Simulation summary

Within harmonic transition-state theory on rev-vdW-DF2, the decomposition of surface-bound CH3CH(CH3)OH to surface-bound CH3CH(CH2)OH and H on Ru(0001) with 5.9 coadsorbed CH3 per nm² (surface cell area 1.02 nm²) (remark: this method missed its lab check on clean surfaces' barriers; any barrier to entering the layer is left out; may be too fast, as any rise to the separated fragments isn't counted) is found to have a log10(sr) at 300 °C, with sr the reactive sticking coefficient without blocking by the layer of -6.8.
the reaction HCOOH* → HCOO* + H* on Ir(211) precovered with 1.6 (Cp) per nm² (1.82 nm² cell) was studied in harmonic transition-state theory on RPBE//rev-vdW-DF2 (remark: any barrier to entering the layer is left out), where its log10(sr) at 300 °C, with sr the reactive sticking coefficient without blocking by the layer equals -1.0.
CH3CH2OH* → CH3CH2O* + H* on Rh(111) with 2.5 Me-amd per nm² (1.57 nm² cell, Me-amd: N,N'-dimethylacetamidinate) was studied in harmonic transition-state theory on r²SCAN+rVV10//rev-vdW-DF2 (remark: the same calculation in rev-vdW-DF2 missed its lab check on clean surfaces' barriers; any barrier to entering the layer is left out; the slab's lower magnetic state isn't used), where its log10(sr) at 300 °C, with sr the reactive sticking coefficient without blocking by the layer equals -0.7.
Within harmonic transition-state theory on RPBE//rev-vdW-DF2, HCOOH(ad) → HCOO(ad) + H(ad) on EtCp/Mo(110) (EtCp precoverage 2.3 × 10¹⁴ cm⁻²) (surface cell area 1.75 nm²) (remark: any barrier to entering the layer is left out) is found to have a log10(sr) at 300 °C, with sr the reactive sticking coefficient without blocking by the layer of -3.9.
the reaction Co(Me-amd)2* → Co(CH3NC(CH3)NCH2)(Me-amd)* + H* on Co/Si-terminated CoSi(100) precovered with 3.8 I per nm² (1.56 nm² cell, Me-amd: N,N'-dimethylacetamidinate) was studied in harmonic transition-state theory on r²SCAN+rVV10//rev-vdW-DF2 (remark: the same calculation in rev-vdW-DF2 missed its lab check on clean surfaces' barriers; the barrier may be far too high, as the path may not begin at the reactant's lowest pose; the search may have missed a lower arrangement of the layer; any barrier to entering the layer is left out; the slab's lower magnetic state isn't used; may be too fast, as any rise to the separated fragments isn't counted; may be bound too weakly, as this method favours another spin), where its log10(sr) at 300 °C, with sr the reactive sticking coefficient without blocking by the layer equals 0.0.
the reaction Ni(CH2CHCH2)2* → Ni(CH2CHCH2)* + CH2CHCH2* on Ni/Si-terminated NiSi(111) precovered with 5.2 Cl per nm² (surface cell area 1.16 nm²) was studied in harmonic transition-state theory on RPBE//rev-vdW-DF2 (remark: the layer rearranges into a higher form than its reference, and a lower one may exist; the search may have missed a lower arrangement of the layer; may be too fast, as any rise to the separated fragments isn't counted), where its log10(sr) at 300 °C, with sr the reactive sticking coefficient without blocking by the layer equals -11.8.
Within harmonic transition-state theory on rev-vdW-DF2, MoOCl4(ads) → MoCl4(ads) + O(ads) on MoSi2(112) (tetragonal, Si termination, Cl precoverage 6.5 nm⁻²) (surface cell area 1.24 nm²) (remark: this method missed its lab check on clean surfaces' barriers; the surface itself rearranges; the layer rearranges into a higher form than its reference, and a lower one may exist; may include a further rebuilding of the surface; the barrier may be far too high, as the top wasn't joined to the reactant; any barrier to entering the layer is left out; no saddle, as the path falls straight to the products; may be too fast, as any rise to the separated fragments isn't counted) is found to have a log10(sr) at 300 °C, with sr the reactive sticking coefficient without blocking by the layer of -1.0.
Within harmonic transition-state theory on RPBE//rev-vdW-DF2, Al(CH3)2Cl* decomposition to Al(CH3)2* + Cl* over Al/Ni-terminated NiAl(110) with 22.4 atoms/nm² of predeposited nickel (surface cell area 0.94 nm²) (remark: the surface itself rearranges; the layer rearranges into a higher form than its reference, and a lower one may exist) is found to have a reactive sticking coefficient at 300 °C (log10) of 0.0.
the reaction Co(Me-amd)2* → Co(CH3NC(CH2)NCH3)(Me-amd)* + H* on Si-terminated CoSi2(111) precovered with 5.4 CH3 per nm² (1.49 nm² cell, Me-amd: N,N'-dimethylacetamidinate) was studied in harmonic transition-state theory on optB88-vdW//rev-vdW-DF2 (remark: the same calculation in rev-vdW-DF2 missed its lab check on clean surfaces' barriers; the surface itself rearranges; may be too fast, as any rise to the separated fragments isn't counted), where its log10(sr) at 300 °C, with sr the reactive sticking coefficient without blocking by the layer equals -0.1.
the reaction Ni(CH2CHCH2)(Cp)* → Ni(CH2CCH2)(Cp)* + H* on Si-terminated NiSi2(111) precovered with 5.2 I per nm² (surface cell area 1.15 nm²) was studied in harmonic transition-state theory on optB88-vdW//rev-vdW-DF2 (remark: the same calculation in rev-vdW-DF2 missed its lab check on clean surfaces' barriers; any barrier to entering the layer is left out; may be too fast, as any rise to the separated fragments isn't counted), where its log10(sr) at 300 °C, with sr the reactive sticking coefficient without blocking by the layer equals -3.6.
Within harmonic transition-state theory on rev-vdW-DF2, the Si2H6* → 2SiH3* step on Si-terminated NbSi2(10-12) + 9.1 Cl/nm² (surface cell area 1.53 nm²) (remark: this method missed its lab check on clean surfaces' barriers; the layer has a lower arrangement that the search missed; the surface itself rearranges; counts from the reactant's rearranged layer; the top may be too high, as its layer is in a higher form than the reactant's; the search may have missed a lower arrangement of the layer; may include a further rebuilding of the surface; getting through the layer probably has a higher barrier; only an estimate, as no saddle converged) is found to have a log10(sr) at 300 °C, with sr the reactive sticking coefficient without blocking by the layer of -14.9.
Within harmonic transition-state theory on RPBE//rev-vdW-DF2, the reaction Sc(N(CH3)2)3* → Sc(N(CH3)2)2* + N(CH3)2* on Al/Sc-terminated Al3Sc(111) precovered with 3.4 N(CH3)2 per nm² (2.03 nm² cell) (remark: the layer rearranges into a higher form than its reference, and a lower one may exist; may be too fast, as any rise to the separated fragments isn't counted) is found to have a log10(sr) at 300 °C, with sr the reactive sticking coefficient without blocking by the layer of -31.9.